First-principles data

With r2SCAN+rVV10, we obtain for KF·2H2O (P4mm) a density of 2.01 g/cm³, an energy above competing phases of 26 meV/atom and a cohesive energy of 3.63 eV/atom. In the lab, KF(H2O)2 (orthorhombic, Pmc21) shows a density of 1.671 g/cm³.